Simulation summary

Task: estimate the PET-OMat-S (machine-learned potential) result for L12 ScPd<sub>3</sub> (111) (4.6 Å film).
Answer: surface energy 1.37 J/m²

Task: estimate the r2SCAN+rVV10 result for B27 titanium monosilicide (100) (13.1 Å film).
Answer: surface energy 2.71 J/m²

Q: What does PBEsol give for rutile osmium dioxide (100) (11.2 Å film)?
A: The surface energy is 2.00 J/m².

Q: What does PBEsol give for the (11-20) surface of Sn5SSe4 (R-3m) (6.3 Å film)?
A: The surface energy is 0.54 J/m².

Task: estimate the BLYP result for the (11-20) surface of Pb4S2SeTe (R3m) (8.8 Å film) (remark: doubtful: it includes the strain energy of another functional's geometry).
Answer: surface energy 0.16 J/m²

Task: estimate the PET-OMat-S (machine-learned potential) result for TaNbN<sub>2</sub> (110) (#36) (12.3 Å film).
Answer: surface energy 2.60 J/m²

Q: What does PBEsol give for MnP-type nickel germanide (100) (5.4 Å film) (remark: doubtful: it includes the strain energy of another functional's geometry)?
A: The surface energy is 1.85 J/m².

Task: estimate the r²SCAN result for the (10-10) surface of NiAs-type SnCu (P63/mmc) (3.6 Å film).
Answer: surface energy 0.71 J/m²

Q: What does PET-OMat-S (machine-learned potential) give for the (11-20) surface of Ga2Al3P4As (R3m) (5.9 Å film)?
A: The surface energy is 0.82 J/m².

Task: estimate the PET-MAD-S 1.6 (machine-learned potential) result for t-hafnium oxide (100) (16.2 Å film).
Answer: surface energy 1.49 J/m²

Q: What does WC give for the (001) surface of W2MoSi6 (C2/m) (13.4 Å film) (remark: doubtful: it includes the strain energy of another functional's geometry)?
A: The surface energy is 3.08 J/m².

Q: What does SevenNet-l3i5 (machine-learned potential) give for the (100) surface of PtPdGeSi (Pmn21) (3.6 Å film)?
A: The surface energy is 0.82 J/m².

Task: estimate the PBEsol result for a (100)-oriented surface of Bi<sub>2</sub>O<sub>2</sub>S (bismuth oxysulfide) (#139) (5.7 Å film).
Answer: surface energy 0.89 J/m²

Q: What does r²SCAN give for dhcp potassium (10-10) (#194) (4.1 Å film) (remark: doubtful: it includes the strain energy of another functional's geometry)?
A: The surface energy is 0.12 J/m².
In the lab, K (Im-3m) shows a mean surface energy of 0.12 J/m².

Task: estimate the PBE result for TiVC<sub>2</sub> (10-10) (#166) (3.5 Å film).
Answer: surface energy 2.82 J/m²

Q: What does PBEsol give for the (010) surface of SnSiO4 (Cmmm) (6.4 Å film)?
A: The surface energy is 1.07 J/m².

Q: What does PET-OMat-S (machine-learned potential) give for SiGe<sub>5</sub>C<sub>6</sub> (10-10) (#157) (9.5 Å film)?
A: The surface energy is 1.07 J/m².

Q: What does PBE+D3(BJ) give for InGaSbBi (11-20) (#160) (6.8 Å film) (remark: doubtful: it includes the strain energy of another functional's geometry)?
A: The surface energy is 0.50 J/m².

Q: What does rev-vdW-DF2 give for Sc<sub>4</sub>InN<sub>5</sub> (001) (#87) (6.8 Å film) (remark: doubtful: it includes the strain energy of another functional's geometry)?
A: The surface energy is 1.33 J/m².

Q: What does PBE give for the (001) surface of B20 CoGe (P213) (4.6 Å film) (remark: doubtful: a missing or small moment may come from starting with too little spin, or none)?
A: The surface energy is 1.25 J/m².

Task: estimate the PET-OMAD-S (machine-learned potential) result for AuInSn (11-20) (#156) (3.7 Å film).
Answer: surface energy 0.66 J/m²

Q: What does revPBE give for the (001) surface of SiS2 (Pa-3) (5.7 Å film) (remark: doubtful: the cells may differ in a second way, such as a distortion that only some of them made, so their differences needn't come from the stated change)?
A: The surface energy is -0.74 J/m².

Q: What does r2SCAN+D3(BJ)-ATM give for cesium tin(IV) iodide double perovskite (111) (20.0 Å film) (remark: doubtful: it includes the strain energy of another functional's geometry)?
A: The surface energy is 0.12 J/m².

Task: estimate the SevenNet-0 (machine-learned potential) result for the (100) surface of FeNiB2 (I-4m2) (7.4 Å film).
Answer: surface energy 1.97 J/m²